DFT results

Task: estimate the r2SCAN meta-GGA result for B at the Σ9 (221)[1-10] symmetric tilt grain boundary in bcc Mo (substituting for Mo 1.8 Å from the boundary plane, one solute atom per 0.89 nm²) (remark: this method missed its lab check).
Answer: segregation energy from an interstitial site in bulk Mo (negative if bound) -2.16 eV